Computed values

When Li substituting for Ti (3-fold site) in TiO [P-62m] (1 in 18) is calculated with r²SCAN, the ΔE$_{sub}$ is 1.54 eV.